First-principles data

r2SCAN+rVV10 predicts that the (011) surface of Ag2HfTiO2(AsO4)2 [Pna21] (remark: may be polar) has an E_surf of 1.07 J m-2.